Simulation summary

According to LAK on r²SCAN geometries, a Zn atom (bonded to 4 O; 3.27 Å from the defect) at an O vacancy (charge +2; the missing O was bonded to 1 In and 3 Zn; nearest metals Zn at 2.2 Å, In at 2.2 Å, Zn at 2.4 Å, Zn at 2.5 Å and Zn at 3.3 Å) in InGaZnO$_4$ with an amorphous structure (remark: such values missed their lab check; a learned potential made the glass) has a quadrupole coupling C_Q of ⁶⁷Zn of 10.3 MHz.